DFT results

Ru2Ir3Co2 [C2/m], (100) surface, 8.7 Å film; r²SCAN+rVV10; surface energy σ 2.94 J/m2
Zr2Sb [I4/mmm], (100) surface, 4.1 Å film; HSE06 (remark: doubtful: it includes the strain energy of another functional's geometry); surface energy σ 1.63 J/m2
BiRhCa [Pnma], (100)-oriented surface, t_film = 14.6 Å; HSE06 (remark: doubtful: it includes the strain energy of another functional's geometry); surface energy σ 0.76 J/m2
Zn2MgS2Se [Imm2], (100)-oriented surface, t_film = 9.7 Å; rev-vdW-DF2 (remark: doubtful: it includes the strain energy of another functional's geometry); surface energy σ 0.56 J/m2